bare Mo(110), surface Mo atom (bonded to 10 Mo, and to O of the adsorbate; 0.1 Å above the adsorbate-free surface's top heavy atom; one of 2 alike) beside intact adsorbed EtOH, coverage 0.89 per nm² by r2SCAN ΔSCF on r2SCAN+rVV10 geometries → EB(Mo 3d5/2) (EF = 0, calibrated to one experimental line) 227.81 eV, XPS chemical shift of Mo 3d5/2 from the substrate component -0.09 eV, initial-state component of the Mo 3d5/2 binding energy shift with respect to the substrate line 0.05 eV, final-state term of ΔEB(Mo 3d5/2) relative to the substrate peak -0.14 eV